Calculated properties

Q: What does HSE give for ordered Mg₀.₅Cd₀.₅Te (#115) ((001) plane strained biaxially by +3%)?
A: The computed smallest direct gap is 2.113 eV.

Q: What does HSE give for ordered ScP₀.₂₅Sb₀.₇₅ (#65)?
A: The elastic Debye temperature is 343.0 K.